Simulation summary

formula & system & theory & remark & initial-state O 1s binding-energy shift (relative to its element's mean in the defect-free film) [eV] & initial-state O 1s binding-energy shift (relative to the same atom without the defect) [eV] \\
\hline
amorphous InGaZnO4 (a-InGaZnO4) & O atom (bonded to 1 Ga and 2 Zn; 2.54 Å from the defect) at interstitial H (charge -1; as H on metal; nearest metals Zn at 1.7 Å, Zn at 1.7 Å, Ga at 2.2 Å, In at 2.8 Å and In at 3.0 Å) & r2SCAN & not checked against measurements; a learned potential made the glass; usually not the lowest form at this charge; without the cell's charged background, about 0.2 eV higher per unit of positive charge; with the core hole its sign may differ & -0.74 & -0.39 \\
amorphous 4:2:3 indium-gallium-zinc oxide & O atom (bonded to 1 In and 2 Zn; 3.63 Å from the defect) at an O vacancy (charge +2; the missing O was bonded to 2 In, 1 Ga and 1 Zn; nearest metals Ga at 2.1 Å, In at 2.4 Å, In at 2.5 Å, Zn at 2.7 Å and In at 3.0 Å) & r2SCAN & not checked against measurements; a learned potential made the glass; without the cell's charged background, about 0.2 eV higher per unit of positive charge; with the core hole its sign may differ & -0.42 & 0.03 \\